First-principles data

rev-vdW-DF2 predicts that N in place of one W atom 1.2 Å below the Si-terminated tetragonal WSi2(112) surface (N relaxes off the site) (remark: this method missed its lab check on pure metals) has a substitution energy (N taken from gaseous NH3 minus 3/2 H2, W returned to solid W) of 2.26 eV and a segregation energy (from the like site 5.1 Å deep, negative if this site is favored) of -2.05 eV.

r²SCAN+rVV10 on rescaled rev-vdW-DF2 geometries gives substitutional Zn at the Ir site 0.3 Å below the Al/Ir-terminated IrAl(110) surface (remark: the same calculation in rev-vdW-DF2 missed its lab check on pure metals) a substitution energy (Zn taken from solid Zn, Ir returned to solid Ir) of 0.69 eV and a segregation energy (from the like site 4.4 Å deep, negative if this site is favored) of -1.44 eV.

r²SCAN+rVV10 on rescaled rev-vdW-DF2 geometries predicts that substitutional Ti at the Rh site 0.2 Å below the Al/Rh-terminated RhAl(110) surface (remark: the same calculation in rev-vdW-DF2 missed its lab check on pure metals) has a substitution energy (Ti taken from solid Ti, Rh returned to solid Rh) of 1.70 eV and a segregation energy (from the like site 4.3 Å deep, negative if this site is favored) of -0.84 eV.

RPBE on rescaled rev-vdW-DF2 geometries predicts that I_Co in CoSi2(111) (Si-terminated, site depth 3.8 Å) (remark: the same calculation in rev-vdW-DF2 missed its lab check on pure metals; the thin clean slab is slightly more stable with its upper planes slid) has a substitution energy (I taken from gaseous HI minus ½ H2, Co returned to ferromagnetic solid Co) of 5.02 eV.